DFT results

crystal & case & theory & remark & core-level Mo 3d5/2 binding energy (from the Fermi level, calibrated to one measured line) [eV] & core-level Mo 3d5/2 binding-energy shift (relative to the substrate's own line) [eV] \\
\hline
p(2×1)-O/Mo(110) (0.5 ML, threefold hollow) & surface Mo atom (bonded to 2 O and 10 Mo, and to N of the adsorbate; 0.9 Å below the adsorbate-free surface's top heavy atom) beside intact adsorbed NMe3, coverage 0.89 per nm² & RPBE ΔSCF on r2SCAN+rVV10 geometries & its lab check passed, but had no case like this & 228.34 & 0.45 \\